Crystal, Symmetry, System, Functional, Mean outward shift of the defect site's first shell of neighbours [Å], Largest shift of a host atom [Å]
In5GaAlP7, R3m, "neutral v_{P} (site 7 of 7), 42-atom cell", DFT (r2SCAN), -0.296, 0.361